| Compound | Space group | Case | Theory | Result |
|---|---|---|---|---|
| La₂Zr₃Sn₄ | No. 14 | - | r²SCAN | formation energy from the elements -0.78 eV atom⁻¹ |
| Rb₃TlW₂S₈ | No. 164 | - | HSE | computed energy gap 2.40 eV |
| La₄O₃N₂ | No. 12 | - | r²SCAN | elastic shear modulus 37.6 GPa; elastic modulus 99.2 GPa; ν 0.32; D_calc 6.02 g/cc; bulk modulus B 91.9 GPa; A_U 0.95 |
| Na₃CuSb₃ | No. 12 | 121Sb Mössbauer spectrum | r2SCAN+rVV10 | mean isomer shift δ with respect to InSb -0.23 mm/s |
| NbPd6Cu | P4/mmm | - | r²SCAN | average volume per atom 14.8 Å³ per atom |
| YScNiRu | No. 99 | - | r²SCAN | magnitude of e²qQ/h at the Ru site 28.4 MHz; Ru NQR frequency ν_NQR (highest line) 8.52 MHz |
| Ba₃In₂GeSi | No. 44 | - | r²SCAN | single-crystal elastic constant C44 19.3 GPa; single-crystal elastic constant C55 14.1 GPa; single-crystal elastic constant C66 28.1 GPa |
| AlTe | No. 187 | - | r2SCAN+rVV10 | Al 3p PDOS per atom integrated over occupied states 1.9; Te 5s PDOS per atom integrated over occupied states 1.7; mean energy of the filled tellurium 5s states measured from the valence band edge -11.56 eV; Te 5p PDOS per atom integrated over occupied states 4.3; mean energy of the filled tellurium 5p states measured from the valence band edge -3.07 eV |